Calculated properties

formula, space group, functional, result
Ce2NBr3, I41/a, r2SCAN+U, electron density-of-states effective mass 21 m₀; CB effective density of states at 300 K 2.5e+21 cm⁻³; splitting between the lowest CB and the next like-spin CB 0.00 eV; hole DOS mass m_dh 34 m₀; valence band effective density of states N_v at 300 K 5.1e+21 cm⁻³; spacing between the uppermost valence band and the next one of like spin 0.00 eV
SrYbF5, C2/c, r²SCAN, electron density-of-states effective mass 40 m₀; CB effective density of states at 300 K 6.4e+21 cm⁻³; splitting between the lowest CB and the next like-spin CB 0.00 eV; hole DOS mass m_dh 31 m₀; valence band effective density of states N_v at 300 K 4.4e+21 cm⁻³; spacing between the uppermost valence band and the next one of like spin 0.00 eV
Co4B6O13, I-43m, r2SCAN+U, electron density-of-states effective mass 3.9 m₀; CB effective density of states at 300 K 1.9e+20 cm⁻³; splitting between the lowest CB and the next like-spin CB 0.08 eV; m_h* 13 m₀; hole DOS mass m_dh 17 m₀; valence band effective density of states N_v at 300 K 1.7e+21 cm⁻³
(H3O)2SnCl6·8H2O, P2_1/c, r2SCAN+rVV10, electron density-of-states effective mass 3.6 m₀; CB effective density of states at 300 K 1.7e+20 cm⁻³; energy separation between the two lowest conduction bands 0.00 eV; m_h* 9.8 m₀; hole DOS mass m_dh 12 m₀; valence band effective density of states N_v at 300 K 1e+21 cm⁻³